Computed values

A C atom (in C12H34N4Zr; bonded to 3 H and C; 1.3 Å above the adsorbate-free surface's top heavy atom; one of 3 alike) of reacted Zr(NEtMe)4 (turned into C12H34N4Zr (with H2 from the slab, on O)) on a-SiO2 (4.1 OH/nm²) (adsorbed at a surface density of 0.69 × 10¹⁴ per cm²) was studied in HSE06 ΔSCF on r²SCAN+rVV10 geometries (remark: not checked against measurements; one small patch, and a learned potential made the glass; the surface is metastable, as it has a lower form; other products may be lower), where its core-level C 1s binding-energy shift (relative to C bonded to 3 H and C in gaseous Zr(NEtMe)4) equals 0.55 eV.

A C atom (bonded to H, 2 C and Ru; C-C 1.42 to 1.51 Å, C-Ru 2.21 Å; one of 3 alike) of intact adsorbed (benzene)(1,3-cyclohexadiene)ruthenium on Ru(0001)-p(2×2)-O (θ = 1/4, hcp sites) (adsorbed at a surface density of 0.99 × 10¹⁴ per cm²) was studied in r²SCAN ΔSCF on r²SCAN+rVV10 geometries (remark: not checked against measurements; the hole is probably overscreened in this small cell), where its core-level C 1s binding-energy shift (relative to C bonded to H, 2 C and Ru in gaseous Ru(C6H6)(chd), 1.43, 1.52 and 2.16 Å from its heavy neighbours, after adding the adsorbate-free surface's work function) equals 0.01 eV and its final-state (screening) part of the C 1s shift (relative to C bonded to H, 2 C and Ru in gaseous Ru(C6H6)(chd), 1.43, 1.52 and 2.16 Å from its heavy neighbours, after adding the adsorbate-free surface's work function) equals -1.47 eV.

A C atom (in C2H6Al; bonded to 3 H and Al; C-Al 1.99 Å) of the adsorbed product of the step O-SiMe3* + Al2Me6 → O-Al2Me5* + SiMe4 (earlier: SiMe3(NMe2) binds at O-H and loses NMe2 as HNMe2) on hydroxylated α-Al2O3 (0001) facet with bridge-bonded OH at a surface concentration of 15.3/nm² (adsorbed at a surface density of 0.73 × 10¹⁴ per cm²) was studied in HSE06 ΔSCF on r²SCAN+rVV10 geometries (remark: not checked against measurements; the product may have lower forms), where its core-level C 1s binding-energy shift (relative to C bonded to 3 H and Al in gaseous Al2Me6) equals -1.56 eV.

Within PBEsol ΔSCF on r²SCAN+rVV10 geometries, a C atom (bonded to 3 H and Al, and to Si of the surface) of intact adsorbed AlMe2Cl on clean β-Si3N4(0001) slab (adsorbed at a surface density of 0.67 × 10¹⁴ per cm²) (remark: not checked against measurements; the surface is metastable, as it has a lower form; at best metastable, as a reacted form is lower) is found to have a C 1s core-level shift (CLS) referenced to C coordinated by 3 H and Al in the free AlMe2Cl molecule of 1.16 eV.